DFT results

Cr2PAs in P-6m2 by PBEsol -> net magnetic moment μ 1.1 μB/atom
SrCaRu2O6 in I-42m by LAK -> net magnetic moment μ 0.4 μB/atom
FePtB in Ima2, same cell size and shape as FeNiB by LDA -> net magnetic moment μ 0.5 μB/atom
RuCo in R-3m by LDA (VWN) (remark: not the ground state) -> net magnetic moment μ 0.1 μB/atom
Cr2AlSbSe6 in R3 by rSCAN -> net magnetic moment μ 0.6 μB/atom
TiBiFe2O6 in R3 by LAK -> net magnetic moment μ 0.0 μB/atom
FeCoF4 in Cmmm, -2.4% uniaxial strain along [010] by revPBE -> net magnetic moment μ 0.2 μB/atom
cobalt sulfate in Cmcm, biaxially strained by +2.4% in the (100) plane by r2SCAN -> net magnetic moment μ 0.5 μB/atom
As2IrCoO6 in P4mm by r2SCAN -> net magnetic moment μ 0.4 μB/atom
Co5Cu in P-62m, [1-100] axis strained uniaxially by +3.6% by PBEsol -> net magnetic moment μ 1.4 μB/atom
cubic calcium ferrate(IV) by MS2 (remark: doubtful: the k-mesh, or the interpolation on it, may be too coarse) -> net magnetic moment μ 0.7 μB/atom
H12CuSnN2O6 in P-1, biaxially strained by +3% in the (100) plane by rev-vdW-DF2 -> net magnetic moment μ 0.0 μB/atom